DFT results

- ZrTiTa4O8N4 (P-1), gap: own, wavelength: 589, thickness: 500: r2SCAN with independent particles and r2SCANh's gap, at 589 nm n at 589 nm (for ħω < direct Eg) 2.68, birefringence at 589 nm (if below the direct band gap) 0.140
- alpha-SnWO4: Boltzmann equation in r2SCAN Wigner coherence term as a fraction of the total lattice thermal conductivity at 300 K (r2SCAN, Boltzmann transport) 34.14 %, κL,max/κL,min at 300 K (r2SCAN, BTE) 1.19, 300 K lattice thermal conductivity (LTC) in the lowest-κ direction from r2SCAN Boltzmann transport calculations 1.52 W/(m K), average phonon linewidth-to-frequency ratio at 300 K from the Boltzmann transport equation with r2SCAN 6.88 %, average κL (r2SCAN, 300 K) 1.7 W/(m K)